Calculated properties

formula	space group	case	method	remark	result
Fe8Pt	I4/mmm	-	PBEsol	-	density of states within about 0.4 eV of the Fermi level 0.896 states/eV per atom; spin polarisation near the Fermi level 5.35 %; largest spin moment on one atom 2.504 μB
WCo₂Si₃	#115	-	mBJ	-	computed gap between filled and empty levels 0.097 eV
Ba2ZrCrO6	Fm-3m	In substituting for Cr, 1 in 4	r2SCAN	-	density of states within about 0.4 eV of the Fermi level 0.180 states/eV per atom; spin polarisation near the Fermi level 95.10 %; net spin moment of the cell 5 μB; largest spin moment on one atom 1.595 μB
La₂Si₂O₇ (lanthanum pyrosilicate)	#12	-	r2SCAN+D4	-	formation energy -3.47 eV per atom
Al₂ScN₃	#156	neutral N monovacancy (VN) (site 6 of 6), 48-atom cell, from the pure elements	r2SCAN	-	formation energy 6.12 eV
Ga₆YCa₂	-	(101̄0)-oriented film, about 13 Å thick ({11-20} on the underlying hexagonal axes), with Cd for the outermost Ca	r2SCAN	-	density of states within about 0.2 eV of the Fermi level 0.482 states/eV per atom
(100) Pd₃Se surface	#63	3.8 Å film	HISS	doubtful	work function 4.48 eV
K2HF	P4/mmm	Sr substituting for K (next to 4 F and 2 H), 1 in 16	PBEsol	-	computed widest gap near the Fermi level 3.459 eV; computed gap between filled and empty levels 0.000 eV
Pt2PdB	Cmcm	(100) surface, 6.7 Å film	LDA	doubtful	density of states within about 0.2 eV of the Fermi level 0.443 states/eV per atom
CaPtAl	P4/nmm	(100) surface, 8.4 Å film	AM05	-	work function 2.91 eV
Ru₄MoTi₅	#123	-	MACE-MPA-0 (machine-learned potential)	-	volume 14.8 Å³ per atom
W3Ag	Pm-3m	V substituting for W, 1 in 24	optB88-vdW	-	density of states within about 0.4 eV of the Fermi level 0.638 states/eV per atom
(112̄0) RuV₂ surface	#164	10.3 Å film	r2SCAN+D3(BJ)	-	surface energy 3.52 J/m²
GaInSSe₂	#160	atomically thin sheet, 1 layer	HSEsol	-	computed band gap 1.30 eV
ZnSr₂AsSb	#36	-	r2SCAN	-	electron effective mass 0.56 electron masses
GeSi₁₃	#8	-	vdW-DF2	-	computed widest gap near the Fermi level 0.807 eV; computed gap between filled and empty levels 0.807 eV
BaNb2O6	C2/m	-	r2SCAN	-	formation energy -3.09 eV per atom
(010) Co₂NbTa surface	#11	5.9 Å film	OFR2	-	density of states within about 0.2 eV of the Fermi level 1.102 states/eV per atom
Nb₃TaC₂N₂	#187	-	PBEsol	-	lowest optical phonon at the zone centre (negative if imaginary) 99.99 cm⁻¹
rutile-type PdF2	P42/mnm	(001) surface, 8.7 Å film	PBEsol	-	work function 5.49 eV
NaCaClBr2	Cmcm	neutral Br vacancy, 30-atom cell	r2SCAN+D4	-	net spin moment of the cell 1 μB; largest spin moment on one atom 0.085 μB
Pt₅Fe₄	#139	-	PBEsol	-	magnetic moment 1.42 μB per atom
(010) Cu₅Ni surface	#38	3.8 Å film	vdW-DF2	doubtful: it includes the strain energy of another functional's geometry	surface energy 1.07 J/m²
Sc₄PAsSb₂	#74	-	PET-OMat-S (machine-learned potential)	-	volume 22.6 Å³ per atom